Formula  Symmetry  Case  Method  Remark  Result
amorphous In-Zn mixed oxide with a molar In-to-Zn ratio of 1:5  -  O atom (bonded to 2 In and 2 Zn; 2.83 Å from the defect) at interstitial H (charge +1; as a hydroxyl; nearest metals Zn at 2.4 Å, Zn at 2.5 Å, Zn at 2.6 Å, Zn at 2.6 Å and Zn at 2.7 Å)  HSE06 on r2SCAN geometries  such values missed their lab check; a learned potential made the glass; includes a lasting rearrangement of the glass  quadrupole coupling C_Q of ¹⁷O 3.93 MHz
reaction Sc(Me-amd)* → Sc* + Me-amd* on Sc/Si-terminated ScSi(010) (axes c < a < b)  -  Me-amd: N,N'-dimethylacetamidinate  harmonic transition-state theory on r2SCAN+rVV10//rev-vdW-DF2  the same calculation in rev-vdW-DF2 missed its lab check on barriers; the program warned about an electronic state  log10 of the forward rate constant in s⁻¹ (200 °C) -3.6; log10 of the forward rate constant in s⁻¹ (300 °C) -0.7; log10 of the forward rate constant in s⁻¹ (400 °C) 1.4; log10 of the backward rate constant in s⁻¹ (300 °C, per site at unit coverages) 8.3
amorphous Ta2O5 with 4.7 OH per nm²  -  reaction C5H7O2* + H2O → Hacac + OH* at a full inhibitor layer of acetylacetone (enol) (bound by Hacac + OH* → C5H7O2* + H2O; 3.1 per nm²), 1.27 nm² cell  r2SCAN+rVV10  this method missed its lab check on layers' densities and losses; one patch of a glass that a learned potential made; the slab has a lower form  reaction energy (from the separated reactants to the adsorbed products) -0.47 eV; reaction energy (from the separated reactants to the separated products) 1.03 eV; reaction energy (from the separated reactants to the separated products, with the surface annealed) 0.87 eV; desorption energy of the gaseous product 1.50 eV
interstitial H in amorphous In-Ga-Zn oxide (In:Ga:Zn = 2:1:2)  -  161-atom sample no. 4  DD-PBE0  a learned potential made the glass; not checked against measurements; corrected for the glass's own relaxation  transition level below conduction band (+1/-1, between each charge's most stable site, counting only the hydride at -1) -0.81 eV; transition level below conduction band (+1/-1, between each charge's most stable site) -0.42 eV
two-atom system of uncharged Li and Ne in free space  -  putative electronic ground state  scalar-relativistic r2SCAN  -  highest occupied orbital energy (0.25 Å apart) -3.69 eV; highest occupied orbital energy (0.3 Å apart) -3.49 eV; highest occupied orbital energy (0.35 Å apart) -3.35 eV; highest occupied orbital energy (0.4 Å apart) -3.25 eV; highest occupied orbital energy (0.45 Å apart) -3.14 eV; highest occupied orbital energy (0.5 Å apart) -2.99 eV
adsorbed CHF₃ on a fluorinated monoclinic HfO₂ (1̄11) surface carrying 18.3 F atoms per nm²  -  undissociated, 0.76 molecules/nm²  r2SCAN+rVV10  the surface is metastable, as it has a lower form  deformation energy of the surface 0.12 eV; deformation energy of the adsorbate 0.05 eV; interaction energy of the deformed adsorbate and surface -0.60 eV; nonlocal dispersion term of the adsorption energy -0.24 eV; zero-point energy change on adsorption 0.03 eV; highest harmonic wavenumber of the adsorbate 3151 cm-1
IGZO  P2/m  F dopant on an O site paired with a N dopant on an O site, cation-ordered supercell, global-minimum configuration found per charge state  DD-r2SCAN  the supercell may bias an open shell's anisotropy; not checked against measurements  slope of the formation energy with tensile biaxial strain in the (001) plane (charge +1, Fermi level at the valence band top) 40 meV/%; slope of the formation energy with tensile strain under uniaxial stress along [100] (charge +1, Fermi level at the valence band top) 6 meV/%
the reaction NH2* + O* → NH* + OH* on Ir(211)  -  -  optB88-vdW//rev-vdW-DF2  not checked against measurements  reaction energy (each species adsorbed separately) 0.41 eV
α-alumina  R3̄c  Rh dopant on an Al site, total magnetic moment 0 μB for q = 0 and 1 μB for q = -1  DFT-r2SCAN  such energies were too low in their lab check  vertical emission energy if radiative (electron capture at charge 0) 0.98 eV; vertical photoionization energy (electron release from charge -1) 3.96 eV; vertical emission energy if radiative (hole capture at charge -1) 3.19 eV; vertical photoionization energy (hole release from charge 0) 6.17 eV
interstitial C at the (113) twin boundary of C54-TiSi₂  -  1.4 solute atoms per square nanometre, a-axis shortest, c-axis longest  LAK + Landauer transport  the same calculation in r2SCAN missed its lab check on pure metals' clean boundaries; may not be converged  specific resistance added to the clean boundary's 0.16 fΩ m²; specific resistance 1.82 fΩ m²; mean electron reflection probability 52.4 %; Landauer conductance per area 0.2874 ×10¹⁵ S/m²
gas-phase reaction MoF4Cl → MoF4 + Cl  -  -  r2SCAN-D4//PBE0-D3(BJ)  -  bond dissociation enthalpy at 298 K 296.5 kJ/mol
cyclo[C(CH(CH₃)₂)CH₂CH₂C(CH₃)CHCH]* on Ru(101̄5)  -  -  RPBE//rev-vdW-DF2  the same calculation in rev-vdW-DF2 missed its lab check  adsorption energy (negative if bound) -1.09 eV; formation energy (against CH4(g) and H2(g)) 9.07 eV
CdTiO₃ with the perovskite structure  -  stress-free, space group Pna21, pseudocubic axes a ≤ b ≤ c, single domain at 0 K and fixed strain  DFT-PBEsol  the same calculation in r2SCAN+rVV10 missed its lab check; the cell is polar, so this may be a frozen ferroelectric's response  static permittivity along a 128; static permittivity along b 128; static permittivity along c 77.9
aqueous cleavage of the Si-O bond of Si(OH)2-O in the ring Si(OH)2O(Si(OH)2O)2 (a cluster model of strained SiO2) by OH⁻  -  plus 3 explicit H2O, etchant conc. 1 M, proceeding associatively  LC-ωPBE-D3(BJ)/SMD//B3LYP-D4  this method missed its lab check; the change with temperature is unreliable  log10 of the Eyring rate per bond in s⁻¹ (80 °C, 1 mol/L of etchant) 4.7
gas-phase dissociative ionization e⁻ + InHEt → InEt⁺ + H + 2 e⁻  -  -  B2GP-PLYP-D3(BJ)//ωB97X-D3(BJ)  not checked against measurements  thermochemical threshold energy at 0 K 8.18 eV
bare (100) surface of MgO  -  etch step HCl(g) → Cl (on 1 Mg) + H (on 1 O) (HCl splitting its H-Cl bond, starting over Mg and O), simulation cell of 1.41 nm²  rev-vdW-DF2//r2SCAN+rVV10  not checked against measurements  reaction energy (from the separated reactants to the product) -1.15 eV
monoclinic P21/c Hf₀.₅Zr₀.₅O₂ with 3.12% cation-site Ba doping and 1.56% of O sites vacant for charge compensation  -  in-plane cell vectors of the polar phase's (001) plane scaled by 0% biaxial strain, own orientation of lowest energy, one special quasi-random Zr₁₆Hf₁₅BaO₆₃ cell  r2SCAN+rVV10  -  mean Bader charge of Ba 1.53 e; mean Bader charge of Hf 2.72 e; mean Bader charge of Zr 2.68 e; mean Bader charge of O -1.35 e
polar orthorhombic (Pca21) ZrO2 with Cr on 6.25% of the cation sites and compensating vacancies on 1.56% of the O sites  -  stress-free, one quasi-random Zr30Cr2O63 cell, uniform polarization reversal with the polar and spacer layers swapping roles  DFT (LDA)  the same calculation in r2SCAN+rVV10 missed its lab check; real films switch at far lower fields  intrinsic coercive field from the path's steepest slope (forward) 8.2 MV/cm; intrinsic coercive field from the path's steepest slope (backward) 5.6 MV/cm
a free-standing (100) film of 6 cation layers cut from polar orthorhombic (Pca21) ZrO2  -  polar axis c, with 2 × (O replaced by NH) on each face per 26 Å² cell  one-shot HSE06 on r2SCAN+rVV10 orbitals and geometries  not checked against measurements; sensitive to the arrangement of H; the k-mesh can miss a band edge  ionisation energy (mean of both faces) 6.09 eV; electron affinity (mean of both faces) 1.80 eV; computed band gap (counting any surface states) 4.29 eV
otherwise clean Si(001)-2×1, with one P atom in the nearest like top site that isn't bonded to the site  -  reaction H* + H* → H2(g) (recombinative desorption) at the two atoms of one dimer (Si-H and Si-H), 2.36 nm² cell  rev-vdW-DF2//r2SCAN+rVV10  not checked against measurements  reaction energy (to the separated products) 1.87 eV; reaction energy (to the adsorbed products, before desorption) 1.80 eV; desorption energy of the gaseous product 0.07 eV
reaction RhCp(CO)2* → RhCp(CO)* + CO* on Rh(111) precovered with 1.3 (Cp) per nm²  -  in-plane cell area 1.57 nm²  r2SCAN+rVV10//rev-vdW-DF2  the same calculation in rev-vdW-DF2 missed its lab check on clean surfaces' barriers; the slab's lower magnetic state isn't used; the clean surface's value is doubtful  energy of the transition state less that on the clean surface, both relative to the gas 0.00 eV
amorphous SiO₂ surface with an OH density of 4.1 nm⁻²  -  reaction Ru(tmm)(CO)3 → Ru(tmm)(CO)2* + CO (Ru(tmm)(CO)3 = tricarbonyl(trimethylenemethane)ruthenium) at a full inhibitor layer of CF3COOH (bound by CF3COOH + OH* → C2O2F3* + H2O; 3.4 per nm²), less one molecule per cell,, A = 1.45 nm² per cell  r2SCAN+rVV10  not checked against measurements; an unconfirmed saddle; one patch of a glass that a learned potential made; the slab has a lower form  transition-state energy (relative to the separated reactants) 1.29 eV; activation barrier (from the adsorbed state) 1.94 eV; shift of the transition-state energy by the inhibitor (inhibited less uninhibited surface, each at its best site) 0.25 eV
Cl atom loss from gaseous AlCl₃(NH₃) to form AlCl₂(NH₃)  -  -  CCSD(T)//ωB97X-D3(BJ)  not checked against measurements  bond dissociation energy at 0 K 5.36 eV
silicon oxidation by aqueous H₂SO₅ in the cluster approximation (Si-Si bond of Si(SiH₃)F₂-SiH₃)  -  nonconcerted oxidation, 3 additional explicit H₂O, 1 M preformed etchant complex  ωB97M-V/SMD//B3LYP-D4  this method missed its lab check; the change with temperature is unreliable  Gibbs energy barrier at 80 °C (largest rise from the reactants or any minimum reached first) 87.4 kJ/mol; log10 of the Eyring rate per bond in s⁻¹ (80 °C, 1 mol/L of preassociated etchant) -0.1; Gibbs energy barrier at 130 °C (largest rise from the reactants or any minimum reached first) 97.5 kJ/mol; log10 of the Eyring rate per bond in s⁻¹ (130 °C, 1 mol/L of preassociated etchant) 0.3
6-cation-layer free-standing (100) slab of α-PbO₂-structured TiO₂ (Pbcn)  -  hkl relative to a 4.5 Å × 5.5 Å × 4.9 Å cell, unpassivated  r2SCAN+rVV10  not checked against measurements  mean bond length in cation layer 1 (counted from the surface, mean of both faces) 1.864 Å; mean bond length in cation layer 2 (counted from the surface, mean of both faces) 1.943 Å; mean bond length in cation layer 3 (counted from the surface, mean of both faces) 1.943 Å
wurtzite Al0.67Sc0.33N with B on 8.33% of the cation sites  -  stress-free, one quasi-random Al28Sc16B4N48 cell, single domain  r2SCAN+rVV10  -  clamped-ion piezoelectric constant e33 -0.44 C/m²; internal-strain part of the piezoelectric constant e33 2.59 C/m²; clamped-ion elastic constant C33 374 GPa
polar orthorhombic (Pca21) HfO2 with Gd on 12.5% of the cation sites and Ta on 12.5% of the cation sites  -  stress-free, one quasi-random Hf24Gd4Ta4O64 cell, uniform polarization reversal with oxygen crossing the cation planes, through Pbcm  r2SCAN+rVV10  not checked against measurements  switching barrier 141.0 meV per formula unit; energy of the reversed state relative to the start, with the dopants left in place 0.6 meV per formula unit; spontaneous polarization (half the charge switched along c) 67.5 μC/cm²
gas-phase reaction Sc(acac)3 → Sc(acac)2(CH3) + CH3C(O)CHCO  -  acac: acetylacetonate  optB88-vdW//PBE0-D3(BJ)  not checked against measurements  reaction enthalpy at 298 K 339.0 kJ/mol
4H-SiC  P63mc  O on C's site next to a vacancy of C, in its lowest form at each charge  DFT-r2SCAN  not checked against measurements  relaxation volume (charge 0) -1.3 Å³; slope of the formation energy with tensile biaxial strain in the (001) plane (charge 0) 229 meV/%; slope of the formation energy with tensile strain under uniaxial stress along [100] (charge 0, minimum over orientations) -75 meV/%; slope of the formation energy with tensile strain under uniaxial stress along [100] (charge 0, maximum over orientations) 175 meV/%
the gas-phase ion-pair formation e⁻ + NbF5(CO) → NbF5⁻ + CO⁺ + e⁻  -  -  B2GP-PLYP-D3(BJ)//ωB97X-D3(BJ)  not checked against measurements  thermochemical threshold energy at 0 K 12.54 eV
one Na atom on free-standing monolayer 1H-MoTe2 with two Te vacancies, one in each face and as close as they can be  -  -  RPBE on r2SCAN+rVV10 geometries  not checked against measurements  barrier to pass through the sheet from where it lands 1.84 eV
Y-doped tetragonal (P42/nmc) ZrO₂ with Y on 6.25% of cation sites and compensating vacancies on 1.56% of O sites  -  in-plane cell vectors of the polar phase's (001) plane scaled by -1% biaxial strain, own orientation of lowest energy, one special quasi-random Zr₃₀Y₂O₆₃ cell  DFT (LDA)  the same calculation in r2SCAN+rVV10 missed its lab check  energy relative to the polar Pca21 film -20.6 meV per formula unit